{"formula": "D024 ZrPd3", "sg": "P63/mmc", "case": "(0001) surface, 16.1 Å film", "xc": "PET-OMAD-S (machine-learned potential)", "surface energy [J/m²]": 1.7}
{"formula": "W₃Pd", "sg": "Pm-3n", "xc": "PBEsol", "density of states within about 0.4 eV of the Fermi level [states/eV per atom]": 0.906, "shear modulus (Hill average) [GPa]": 104.2, "Young's modulus (Hill average) [GPa]": 280.3, "elastic constant C11 [GPa]": 581.7, "elastic constant C12 [GPa]": 159.5, "elastic constant C44 [GPa]": 62.24}
{"formula": "Y₆MgZn₃Ga₂", "sg": "Cm", "xc": "r2SCAN", "formation energy [eV per atom]": -0.5}
{"formula": "(100)-oriented Ti₆RuFe surface", "sg": "I4/mmm", "case": "film thickness 6.3 Å", "xc": "HSE06", "density of states within about 0.2 eV of the Fermi level [states/eV per atom]": 0.763}
{"formula": "CuSn₂", "sg": "Fm-3m", "xc": "r2SCAN", "lattice constant a [Å]": 6.421, "density [g/cm³]": 7.552, "mean distance to the nearest neighbour [Å]": 2.780, "mean distance from Sn to its 4 nearest neighbours [Å]": 2.780}
{"formula": "PbS₂ (lead(IV) sulfide)", "sg": "Pnnm", "case": "(100) face, film thickness 10.8 Å", "xc": "WC", "electron affinity [eV]": 3.9}
{"formula": "(100)-oriented In₃PAs₂ surface", "sg": "I-4m2", "case": "film thickness 4.3 Å", "xc": "PBEsol", "ionization energy [eV]": 5.1}
{"formula": "MgCd₄ZnTe₆", "sg": "P3m1", "case": "antimony atom occupying a tellurium lattice site (site 5 of 6), 16.7% Sb substitution", "xc": "HSE03", "calculated widest gap near the Fermi level [eV]": 0.460, "calculated gap between filled and empty levels [eV]": 0.000}
{"formula": "Cd₆S₅Se", "sg": "C2", "case": "neutral missing sulfur atom (site 1 of 3), 36 atoms per supercell, pure elements as reference", "xc": "PBEsol", "remark": "doubtful: it relaxed to a cell whose proportions differ from the given one's by over 8%", "formation energy [eV]": 2.7}
{"formula": "Zr4AuSnC2", "sg": "P-6m2", "case": "neutral C interstitial, 32-atom cell, from the pure elements", "xc": "PET-MAD-S 1.6 (machine-learned potential)", "formation energy [eV]": 1.3}
{"formula": "(100)-oriented MgTaRh₂ surface", "sg": "I4/mmm", "case": "film thickness 6.3 Å", "xc": "r2SCAN", "mean distance to the nearest neighbour [Å]": 2.644, "distance between the film's outermost nuclei [Å]": 5.046, "shortest distance between two atoms [Å]": 2.561}
{"formula": "Fe3PtNi4", "sg": "R-3m", "case": "neutral Pt vacancy, 32-atom cell, from the pure elements", "xc": "r2SCAN+rVV10", "remark": "doubtful: it includes the strain energy of another functional's geometry", "formation energy [eV]": 2.7}
{"formula": "chalcopyrite-type ZGP", "xc": "r2SCAN+rVV10+SOC", "calculated widest gap near the Fermi level [eV]": 1.371, "calculated gap between filled and empty levels [eV]": 1.371, "experimental value": "band gap 2.2 eV (chalcopyrite, 0 K, direct)"}
{"formula": "Y5PdCu4", "sg": "P4/mmm", "xc": "PET-OMAD-S (machine-learned potential)", "bulk modulus [GPa]": 76}
{"formula": "MgAg₂GeSe₄", "sg": "I-4", "case": "lead atom occupying a silver lattice site (site 2 of 2), site fraction 1/8", "xc": "SCAN+rVV10", "calculated widest gap near the Fermi level [eV]": 0.570, "calculated gap between filled and empty levels [eV]": 0.000}
{"formula": "(11-20)-oriented LaZnPS surface", "sg": "R-3m", "case": "film thickness 10.8 Å", "xc": "HISS", "remark": "doubtful: it includes the strain energy of another functional's geometry", "surface energy [J/m²]": 0.5}